DFT results

crystal, space group, system, theory, remark, result
Si, -, "Bi_Si–Cl_i complex, μ_tot(q = +1) = 1 μB, μ_tot(q = 0) = 0 μB", DD-r2SCAN, "it has rearranged away from the named sites; one charge is never the lowest (negative U); the pair isn't bound at some charges; other motions may carry the capture; such barriers missed their lab check, and real ones can be far lower", Marcus capture barrier (hole capture at charge 0) 0.20 eV
monoclinic ZrO2, P21/c, "Se on O's site, on the O site with 4 Zr neighbours at a mean 2.21 Å, net spin 0 μB at charge +4 and 1 μB at charge +3, in a metastable form at charge +3", r2SCAN meta-GGA, "it has rearranged away from the named sites; one charge is never the lowest (negative U); the carrier changes its orbital on the way; such barriers missed their lab check, and real ones can be far lower", Marcus capture barrier (electron capture at charge +4) 0.02 eV